First-principles data

Q: What does B3LYP-D4/C-PCM give for aqueous Si(OH)-Ge at a corner of a ten-atom cage cut from silicon and capped with H, as on a (111) face, with Si elsewhere (before any attack on the bond shown by the dash)?
A: The Si-Ge distance (bond to the leaving group) is 2.394 Å.

Task: estimate the B3LYP-D4/C-PCM result for the third transition state in the aqueous cleavage of the Si-Ge bond of Si(GeH3)2(OH)-GeH3 (a cluster model of SiGe) by HF with H3O⁺ (3 further explicit waters, etchant at 1 mol/L, its parts already together, associative path; at this point: 2 H transfers).
Answer: Si-Ge distance (bond to the leaving group) 4.152 Å and magnitude of the imaginary frequency 743 cm-1

Task: estimate the B3LYP-D4/C-PCM result for the first intermediate in the aqueous cleavage of the Si-Ge bond of Si(GeH3)3-GeH3 (a cluster model of SiGe) by F⁻ with NH4⁺ (3 further explicit waters, etchant at 1 mol/L, its parts already together, associative path; at this point: adduct).
Answer: Si-Ge distance (bond to the leaving group) 2.396 Å, Si-F distance (new bond) 1.867 Å and angle between the new bond and the bond to the leaving group 91 degrees